Simulation summary

GFN1-xTB (tight binding) gives 4H-SiC (relaxed from P63mc) an elastic constant C33 of 454.9 GPa and an elastic constant C44 of 113.9 GPa. Measurements on it find a C33 of 547 GPa (4H, 298 K, Brillouin scattering) and a C44 of 169 GPa (hexagonal (4H, 6H), single crystal, one value given for both 4H and 6H).